Calculated properties

With HSE06, we obtain for a Pd atom occupying a Ti lattice site in ordered PbZr0.5Ti0.5O3 in R3m, No. 160 (remark: a charge may not be stable) a ZPL (e⁻ capture at q = -1) of 2.04 eV, a relaxation energy E_rel (electron capture, initial charge -1) of 1.31 eV, a ⟨ħω⟩ (e⁻ capture, initial q = -1) of 75 meV and a classical electron capture barrier for charge state -1 of 0.10 eV.

Calculations on a Mg atom occupying a Hf lattice site in polar orthorhombic hafnium oxide in Pca21, No. 29 (overall spin moment 0 μB when the defect charge is 0, 1 μB when it is -1) with HISS (remark: one charge is never the lowest (negative U); from an extrapolated curve; such values missed their lab check) yield a lattice relaxation energy in charge state 0, starting from the relaxed structure of charge state -1 of 3.80 eV.